First-principles data

compound	space group	functional	remark	result
CuGeNO	Pmmn, No. 59	DFT-PBEsol	without LO-TO splitting	highest zone-center phonon 908 cm-1
Nb-Mo compound Nb2Mo3	C2/m, No. 12	PET-OMat-S (machine-learned potential)	-	volume 16.7 Å³/atom